Compound, System, Method, Result
monoclinic hafnia, "S–S complex (S_O–S_O), charge -1, spin 1/2, on the O site with 3 Hf at a mean 2.08 Å and the O site with 3 Hf at a mean 2.08 Å, about C1 symmetry, nucleus: Hf with 7 O at 2.07 to 2.29 Å, 3.09 Å from the atom with the most spin", PBEsol on HSE06 geometries, spin density integrated over the atom's Voronoi cell 0.168 electrons
reactant complex for gas-phase abstraction from Ga(C2H5)3 by NH2 to give Ga(C2H4)(C2H5)2 and NH3, spin multiplicity 2, ωB97X-D3(BJ), C–H separation for the bond that undergoes scission in the reaction 1.10 Å; C–H Mayer BO (bond cleaved in the reaction) 0.96; r(N–H) for the bond made in the reaction 3.10 Å; N–H Mayer BO (bond made in the reaction) 0.00